First-principles data

- tetragonal LuZrTi2P2 (I4mm, #107), +1.5% (001) biaxial strain: optB88-vdW cell volume per atom 17.5 Å3/atom